{"formula": "reaction Ir(CH2CHCHCH2)(Cp)* → Ir(cyclo[CCHCHCHCH])(CH2CHCHCH2)* + H* on Ir(111) precovered with 1.9 (Cp) per nm²", "case": "in-plane cell area 1.61 nm²", "xc": "harmonic transition-state theory on optB88-vdW//rev-vdW-DF2", "remark": "the same calculation in rev-vdW-DF2 missed its lab check on clean surfaces' barriers; the layer has a lower arrangement that the search missed; may be too fast, as any rise to the separated fragments isn't counted", "log10(kf/s⁻¹) at 200 °C": 9.6, "log10(kf/s⁻¹) at 300 °C": 10.2, "log10(kf/s⁻¹) at 400 °C": 10.6}